DFT results

formula & symmetry & system & functional & remark & transition level above valence band (+1/0) [eV] & transition level below conduction band (+1/0) [eV] \\
\hline
Li$_3$Sb$_2$Sm & #164 & O$_{Sb}$ & HSE06 & 4f levels left out & 0.07 & 0.00 \\